cerium disilicide (CeSi2) in I41/amd, tetragonal, (110) surface, 10.0 Å thick
functional: r²SCAN
mean nearest-neighbour (NN) spacing: 2.587 Å
film thickness measured between the outermost atomic centers: 8.704 Å
minimum distance between any two atoms: 2.314 Å

Pd2B in Pnnm, Ti substituting for Pd, 1 in 16
functional: HSE06
energy of substitution: 0.46 eV

ruthenium monophosphide (RuP) in C2/m, monoclinic
functional: WC
calculated E_gap: 0.00 eV

As1 Hf2 in P31m, trigonal, Pb-on-As substitution (site 1 of 2), 1/9 substitution
functional: HSE06
density of states within about 0.4 eV of the Fermi energy: 0.461 states/eV per atom

cadmium(II) telluride (CdTe) in Pmmn, orthorhombic, In-on-Cd substitution (site 2 of 2), 1/12 substitution
functional: LDA
calculated largest spacing between adjacent energy levels near the Fermi level: 0.417 eV
calculated HOMO-LUMO energy gap ΔE_HL: 0.000 eV
experiment: undoped CdTe (F-43m): band gap 1.45 eV (298 K)

C8 Ta5 Zr3 in C2/m, monoclinic, neutral missing Zr atom (site 2 of 2), periodic cell with 48 atoms
functional: r²SCAN
density of states within about 0.4 eV of the Fermi energy: 0.247 states/eV per atom

Ag1 Au3 Cs4 in Pmm2, orthorhombic, Pd-on-Ag substitution, 1/4 substitution
functional: r²SCAN
unit-cell edge length a: 5.000 Å
b: 5.121 Å
lattice constant c: 12.76 Å
average of the 2 shortest interatomic distances from the doping site: 2.672 Å
volumetric strain based on volume per atom: -0.497 %

Pb3SnSe3Te in P4mm, (110) surface, 6.3 Å film
functional: HSE06
calculated minimum direct band gap: 1.169 eV

Ir3Pt in P4/mmm, (110) surface, 7.7 Å film
functional: SG4
remark: doubtful: it includes the strain energy of another functional's geometry
surface energy γ: 3.13 J/m2

V15W in Cmmm, neutral V vacancy (site 4 of 7), 32-atom cell
functional: HSE06
density of states within about 0.4 eV of the Fermi energy: 1.105 states/eV per atom

Ag1 Al2 Au2 Mg1(11-20) in P-3m1, trigonal, 9.0 Å thick
functional: r²SCAN
surface energy γ: 0.99 J/m2

Co4 Sn6 Y1(001) in I-42m, tetragonal, 4.6 Å thick
functional: GGA-PBEsol
E_vac − E_F: 4.58 eV

Ag1 As1 O3 in R-3, rhombohedral, Li-on-Ag substitution, 1/8 substitution
functional: r2SCAN+rVV10
energy of substitution: -3.25 eV

Mg1 Pd12 Sc3 in P4/mmm, tetragonal
functional: SOGGA
density of states within about 0.4 eV of the Fermi energy: 0.797 states/eV per atom

purple plague (AuAl2) in Fm-3m, Sn substituting for Au, 7.69% Sn
functional: GGA-PBEsol
density of states within about 0.4 eV of the Fermi energy: 0.257 states/eV per atom

Cu2 Mg1 Mn1 S4(100) in I-42m, tetragonal, 13.3 Å thick
functional: r²SCAN
E_vac − E_F: 5.44 eV

Ge2 O8 Sn1 Ti1 in Immm, orthorhombic
functional: rigid-ion Morse (force field)
bulk elastic modulus: 249 GPa

Ag3CuIn in Pnma
functional: GGA-PBEsol
volume: 16.5 Å³ per atom

Ca1 P1 Zn1 in C2/m, monoclinic
functional: GGA-PBEsol
ΔE_f: -0.78 eV atom⁻¹

tantalum(V) oxide (Ta2O5) in Pmmn, orthorhombic, Ge-on-O substitution (site 1 of 3), x_Ge = 5%
functional: DSH
calculated HOMO-LUMO energy gap ΔE_HL: 1.866 eV

Au1 In2 Ni2(100) in P4/mbm, tetragonal, 6.9 Å thick
functional: r2SCAN+rVV10
remark: doubtful: the k-mesh, or the interpolation on it, may be too coarse
E_vac − E_F: 4.28 eV

Zr2PdAu in P4/mmm
functional: HSE06
density of states within about 0.4 eV of the Fermi energy: 0.827 states/eV per atom

Co3NiCu3 in I4mm, (100) surface, 6.2 Å film
functional: GGA-PBEsol
surface energy γ: 2.45 J/m2

N1 Pd1 Ti2 in R-3m, rhombohedral, neutral missing Pd atom, 28-atom host supercell, chemical potentials taken from the elemental phases
functional: r²SCAN
formation energy: 2.79 eV